First-principles data

hydroxylated rutile SnO2(110), with 4.7 terminal OH and 4.7 bridging OH per nm², etch step *Sn + *OH + HF(g) + HF(g) → *Sn-F + HF(g) + H2O(g) (HF turning OH into H2O, with a second HF as the proton's relay), 1.29 nm² cell | HSE06-D3(BJ)//r2SCAN+rVV10 (remark: not checked against measurements; sensitive to the slab's thickness) | activation barrier (from the adsorbed state) 0.89 eV | transition-state energy (relative to the separated reactants) -0.28 eV | reverse barrier (from the adsorbed products) 1.09 eV | overall barrier (largest rise from any state to a later one, desorption included) 1.19 eV
non-crystalline In–Ga–Zn oxide with [In]:[Ga]:[Zn] = 2:1:2, O atom (bonded to 1 Ga and 3 Zn at 1.89 to 2.22 Å), defect-free, quenched sample 6 | LAK on r2SCAN geometries (remark: such values missed their lab check; a learned potential made the glass) | quadrupole coupling C_Q of ¹⁷O -1.95 MHz
gas-phase MoH(O)2Cl···BH3 adduct formed prior to ligand exchange to MoH2(O)2 and BH2Cl, singlet | ωB97X-D3(BJ) | B-Cl distance (bond that the reaction forms) 4.17 Å | B-Cl Mayer bond order (bond that the reaction forms) 0.00
the aqueous cleavage of the Ti-O bond of Ti(OH)2F-OTi(OH)3 (a cluster model of TiO2) by acid hydrolysis with H3O⁺, 3 further explicit waters, etchant at 1 mol/L, hydrolysis | ωB97M-V/SMD//B3LYP-D4 (remark: this method missed its lab check; includes the metal's uptake of water; the metal may hold too few waters; forms with a further bridge, which can be much lower, were left out) | Gibbs energy of the reactant complex relative to the separated reactants (25 °C) -31.3 kJ/mol | Gibbs energy of the transition state relative to the separated reactants (Ti-O breaks, 25 °C) 15.2 kJ/mol | Gibbs energy of the product complex relative to the separated reactants (25 °C) 4.4 kJ/mol
m-HfO2, phosphorus-for-oxygen substitution (PO), threefold O site, charge +1, P relaxed off the site, like an interstitial beside a vacancy, no free-carrier scattering, 1e20 defects/cm³, averaged over directions | HSE06 (partly with r2SCAN force constants) + T-matrix and Boltzmann transport (remark: the same calculation in r2SCAN missed its lab check on dopants that give free carriers; the defect's scattering is probably a little low; the host's anharmonic force constants fit less well than usual) | lattice thermal conductivity at 300 K (with only the defect's force-constant change) 10.2 W/(m K)
substitutional P on the Ge site with added H near the GeO2/Ge(001) interface, 3.6 Å into the Ge from interface 1 | HISS (remark: one site in one model; not checked against measurements) | binding energy (positive if bound) relative to a free H atom (charge +1 before and after) 1.07 eV | binding energy (positive if bound) relative to a free H atom (charge 0 before and after) 1.97 eV | binding energy (positive if bound) relative to a free H atom (Fermi level at the VBM of Ge) 1.13 eV | binding energy (positive if bound) relative to a free H atom (Fermi level at mid-gap of Ge) 1.59 eV | binding energy (positive if bound) relative to a free H atom (Fermi level at the CBM of Ge) 1.79 eV
gas-phase reaction of Sc(N(CH3)2)3 with Si2H6 to form Sc(N(CH3)2)2(SiH3) and SiH3N(CH3)2 | ωB97M-V//ωB97X-D3(BJ) | Eckart tunneling factor at the highest transition state (100 °C) 1 | Eckart tunneling factor at the highest transition state (200 °C) 1 | Eckart tunneling factor at the highest transition state (300 °C) 1 | Eckart tunneling factor at the highest transition state (400 °C) 1
wurtzite (B4) ZnO with a bare (10-10) surface, F atom (in F5Mo; bonded to Mo, and to Zn of the surface; F-Mo 2.09 Å, F-surface Zn 1.94 Å) of reacted MoF6 (split into F5MoO (with O from the slab, on Zn) and F (on Zn)), coverage 0.75 per nm² | r2SCAN+rVV10 (remark: other products may be lower) | height above the adsorbate-free surface's top heavy atom 1.7 Å
shorted metal-ferroelectric-metal structure of Pca2_1 HfO2(001) with Ti-terminated TiN(111) as top and bottom electrodes, 8 cation planes thick, rock-salt TiN strained to fit the film, abrupt single-domain model, polarization counted from cubic fluorite, with 1 O added for each outermost cation at its top interface, polarized toward the top interface | PBEsol on r2SCAN+rVV10 geometries (remark: not checked against measurements; includes any change in the interface's reconstruction) | energy change from the stoichiometric interface (relative to O2 at 0 K, uncorrected) -5.16 eV per O added
non-crystalline In–Ga–Zn oxide with [In]:[Ga]:[Zn] = 2:1:1, O atom (neighbours Zn at 2.01 Å (which has 4 O), In at 2.15 Å (6 O), In at 2.16 Å (6 O), In at 2.18 Å (5 O); 2.27 Å from the defect) at an O vacancy holding one H (charge +1; as H on metal; the missing O was bonded to 3 In and 1 Zn; nearest metals In at 2.0 Å, Zn at 2.0 Å, In at 2.3 Å, In at 2.4 Å and Ga at 3.2 Å) | LAK ΔSCF on r2SCAN geometries (remark: not checked against measurements; a learned potential made the glass; without the cell's charged background, about 0.2 eV higher per unit of positive charge) | core-level O 1s binding-energy shift (relative to its element's mean in the defect-free film) -0.31 eV
rupture of the silicon–carbon bond of the low-k organosilicate model compound Si(OH)3-CH3 by HF in an aqueous medium, no further explicit waters, etchant at 1 mol/L, associative path | ωB97M-V/C-PCM//B3LYP-D4 (remark: this method missed its lab check; the change with temperature is unreliable) | log10 of the Eyring rate per bond in s⁻¹ (80 °C, 1 mol/L of etchant) -12.3
zircon-type ZrSiO4, fluorine-for-oxygen substitution neighboring a fluorine-for-oxygen substitution (FO–FO), charge +1, spin 1/2, about C2 symmetry, nucleus: Si with 4 O at 1.61 to 1.63 Å, 3.6 Å from the atom with the most spin, mean of 2 alike | PBEsol on HSE06 geometries (remark: this charge is never the stable one) | net spin on the atom (in its Voronoi cell) 0.007 electrons